Computed values

According to r²SCAN, Cu7Pt5 [Cmmm] (lattice parameters set to Ni5Cu7 values) has a Debye temperature from elastic wave velocities of 365.7 K.
At the MEAM (force field) level, NbC [P63/mmc] shows a Debye temperature from elastic wave velocities of 655.0 K. In experiments on NbC (NaCl type, Fm-3m), the Debye temperature is 761 K (calorimetric).
According to r²SCAN, Na4TlCl5 [Immm] has a Debye temperature from elastic wave velocities of 228.3 K.
At the r²SCAN level, AlCuZr2 [P4/mmm] shows a Debye temperature from elastic wave velocities of 350.1 K.
At the PBEsol level, PbPt2Sc [Cmcm] shows a Debye temperature from elastic wave velocities of 199.6 K.
According to LDA, InCu2Ca [R-3m] has a Debye temperature from elastic wave velocities of 263.3 K.
According to PBEsol, alpha-Ta2C [P-3m1] has a Debye temperature from elastic wave velocities of 433.2 K.
At the PET-MAD-S 1.6 (machine-learned potential) level, Al4InP2As3 [Imm2] shows a Debye temperature from elastic wave velocities of 380.4 K.